Simulation summary

compound; space group; system; method; remark; result
tetragonal Ba2Zn4AlSn3; No. 115; -; hybrid DFT (HSE06); doubtful; electronic density of states near the Fermi level (within about 0.4 eV) 0.207 states/eV per atom
Mg5AgSn4; P4/mmm; -; r²SCAN-L; doubtful: it includes the strain energy of another functional's geometry; formation energy -0.05 eV per atom
orthorhombic Ca2Rh4AlSi3; No. 21; As_{Si} center (4-fold site), 1/9 substitution; DFT (r2SCAN); -; electronic density of states near the Fermi level (within about 0.4 eV) 0.408 states/eV per atom
monoclinic W2S3Se; No. 8; two-dimensional crystal, 1 layer thick; optB88-vdW; -; calculated bandgap energy 1.80 eV
triclinic CsP2H3O6; No. 2; -; DD-r²SCANH; -; "calculated width of the largest electronic gap close to EF 9.546 eV; calculated E_LUMO − E_HOMO 9.546 eV"
tetragonal Ti3WNi2; No. 123; (101)-oriented surface, 11.7 Å thin film; DFT (r2SCAN); -; specific surface energy 2.65 J m⁻²
Sc3RhAu2; P4/mmm; neutral Au-on-Rh antisite, 24-atom cell, from the pure elements; DFT (r2SCAN); -; energy of formation 0.54 eV
enargite-type copper selenophosphate; -; C_{P} center, 1/4 substitution; DFT (LDA); doubtful: it includes the strain energy of another functional's geometry; substitutional energy 2.61 eV
rhombohedral PbSnTe2; No. 166; (11-20)-oriented surface, 11.2 Å thin film; SCAN; doubtful: it includes the strain energy of another functional's geometry; specific surface energy 0.38 J m⁻²
cubic PtTe2 (platinum ditelluride); No. 205; V_{Pt}⁰ center, 24 atoms per supercell; DFT (r2SCAN); -; "average nearest-neighbor outward relaxation at the defect site 0.009 Å; largest displacement magnitude among host-lattice atoms 0.095 Å"
trigonal SrIrGaO6; No. 149; (11-20)-oriented surface, 10.3 Å thin film; EV93; doubtful: the gap is so narrow that the bands may be crossed or inverted; calculated bandgap energy 0.08 eV
InGaAlTe4; I-4; -; DFT (PBEsol); doubtful: the cell and its end members may not have kept one structure; E_mix (ref. In2AlTe4 and Ga2AlTe4, both I-42m) -4.997 meV/atom
CoCu4Al5; C2/m; (100) surface, 10.0 Å film; r²SCAN+rVV10; -; WF 4.18 eV
monoclinic In2BiO5; No. 15; Cl_{O} center (next to 2 Bi and 2 In), 1/20 substitution; DFT (PBEsol); doubtful: the average over energy may be far from the value at the Fermi level itself, and can even change the other way; electronic density of states near the Fermi level (within about 0.4 eV) 0.232 states/eV per atom
monoclinic RbAgS3; No. 15; -; rMS-RPBEl; doubtful: it includes the strain energy of another functional's geometry; formation energy -0.37 eV per atom
M-type lutetium orthotantalate; -; -; r²SCAN+rVV10; -; "calculated width of the largest electronic gap close to EF 4.539 eV; calculated E_LUMO − E_HOMO 4.539 eV"